crystal  case  method  activation energy (Ea) relative to the adsorbed reactant state [eV]  reverse activation barrier from the separately adsorbed products [eV]
the reaction H2O* → OH* + H* on Ru(0001) precovered with 1.3 dmbd per nm²  1.59 nm² cell, dmbd: 2,3-dimethylbutadiene  RPBE//rev-vdW-DF2  0.75  1.04